DFT results

Compound	Space group	Functional	Birefringence	RI
trigonal Cs6O2Te	P31m	r²SCAN, of the electrons alone	0.023	1.914